| compound | symmetry | system | method | calculated band gap [eV] |
|---|---|---|---|---|
| ordered Si0.5Ge0.5C7 | Imm2, No. 44 | biaxial ε_∥ = +1.5%, (100) plane | GLLB-SC | 1.93 |
| ZrSnO4 | C2, No. 5 | - | HSE03 | 4.01 |